First-principles data

At the r²SCAN+rVV10 level, rhombohedral Nb$_{3}$MoS$_{7}$Se (R3m, #160) shows an a of 3.317 angstrom and a lattice constant c of 73.36 angstrom. At the r²SCAN+rVV10 level, the (10$\bar{1}$0) rhombohedral Y$_{4}$Zn$_{3}$Sn surface (R$\bar{3}$m, #166) (7.3 Å thick film) shows an average DOS within approximately ±0.2 eV of the Fermi level of 0.830 states/eV per atom. According to HSE, the (11$\bar{2}$0) rhombohedral RaWF$_{6}$ surface (R$\bar{3}$m, #166) (7.6 Å thick film) (remark: doubtful: it includes the strain energy of another functional's geometry) has a γ$_{surf}$ of 0.22 J m⁻². At the r²SCAN+SOC level, a neutral vacancy on the nitrogen sublattice (V$_{N}$) in cubic Ti$_{3}$HfCN$_{3}$ (Pm$\bar{3}$m, #221) (32-atom supercell, referenced to the pure elements) shows a formation energy of 3.31 eV. According to HSE, a neutral Si interstitial in Zn2Si3O8 (C2/m) (39-atom cell) has a theoretical maximum bandgap in the neighbourhood of the Fermi energy of 2.806 eV and a theoretical highest occupied to lowest unoccupied eigenvalue gap of 2.806 eV. According to GGA-PBEsol, the (100) triclinic RbICl surface (P$\bar{1}$, #2) (18.3 Å thick film) has a CBM depth below vacuum of 3.36 eV. At the r²SCAN+D3(BJ) level, neutral interstitial bismuth (Bi$_{i}$) in rhombohedral InBi$_{2}$Te$_{4}$ (R$\bar{3}$m, #166) (28-atom supercell, referenced to the pure elements) shows a formation energy of 1.31 eV. At the TM level, a neutral tellurium-on-thallium antisite defect (Te$_{Tl}$) in rhombohedral TlAsTe$_{2}$ (R3m, #160) (supercell of 28 atoms) shows a theoretical highest occupied to lowest unoccupied eigenvalue gap of 0.000 eV. Experimentally, undoped FeSi2 (β, Cmce) has a band gap of 0.85 eV (direct, approximate). At the r²SCAN level, Mn substituting for Fe (site 1 of 2) in FeSi2 (Cmce) (1 in 8) (remark: doubtful) shows a theoretical maximum bandgap in the neighbourhood of the Fermi energy of 0.564 eV. At the HSE level, monoclinic Mg$_{5}$Se$_{2}$S$_{2}$Te (Cm, #8) shows a theoretical energy gap of 2.55 eV. At the HSEsol level, the (001) surface of PdCuSn (I4/mmm) (6.8 Å film) (remark: doubtful) shows a work function φ of 4.68 eV. At the GGA-PBEsol level, trigonal RbMnO$_{6}$I (P312, #149) shows a maximum local spin moment of 2.352 μB.